Simulation summary

Ni₂Pt₂Cu (space group No. 71) was studied in r2SCAN with spin–orbit coupling, where its anisotropy constant K equals 4.10 MJ/m³, its magnetocrystalline anisotropy (MCA) equals 0.83 meV per magnetic atom, its magnetocrystalline anisotropy field μ₀H_A equals 27 T, its magnetic hardness parameter √(K/(μ₀M_s²)) equals 5.92, its BH_max limit equals 29 kJ/m³ and its magnetic polarization J (spin only) equals 0.38 T.
C₄H₁₂Cl₄FeN (space group No. 28) was studied in r2SCAN+rVV10, where its splitting between the top valence band and the next same-spin band equals 0.03 eV.
Within r2SCAN+rVV10, In₄IBrCl₂ (space group No. 10) is found to have a calculated bandgap of 1.05 eV.
Within r2SCAN shifted to the HSE06 gap, TbSb₂O₄Cl (space group No. 123) is found to have a refractive index for 589 nm light polarised normal to the c axis of 2.46 and a real part of the refractive index for E ∥ c at 589 nm of 2.39.
bis(thiourea) cadmium thiocyanate (space group No. 2) was studied in r2SCAN+rVV10, where its enthalpy of formation equals -0.18 eV atom⁻¹.
Within r2SCAN with spin–orbit coupling, BiMgVO₅ (space group No. 14) is found to have a spin-splitting energy ΔE (VB) of 0.00 meV, a valence-band spin-splitting constant of 0.00 eV Å, a SOC-induced conduction-band spin splitting of 0.00 meV and a CB spin-splitting coefficient α of 0.00 eV Å.
Within DFT (r2SCAN), V₅MoFe₄ (space group No. 123) is found to have a per-atom electron population of the occupied V(3d) states of 3.9, an occupied V 3d band centre relative to EF of -2.21 eV, a per-atom electron population of the occupied Mo(4d) states of 5.4, an occupied Mo 4d band centre relative to EF of -2.49 eV, a per-atom electron population of the occupied Fe(3d) states of 6.7 and an occupied Fe 3d band centre relative to EF of -3.07 eV.
Within DFT (r2SCAN), YCo4Sn2Ge4 (space group I-42m) is found to have an Y 4d projected DOS at the Fermi level (states/eV per Y atom) of 0.27, a Co 3d projected DOS at the Fermi level (states/eV per Co atom) of 0.59, a Sn 5s projected DOS at the Fermi level (states/eV per Sn atom) of 0.013, a Sn 5p projected DOS at the Fermi level (states/eV per Sn atom) of 0.21, a Ge 4s projected DOS at the Fermi level (states/eV per Ge atom) of 0.032 and a Ge 4p projected DOS at the Fermi level (states/eV per Ge atom) of 0.15.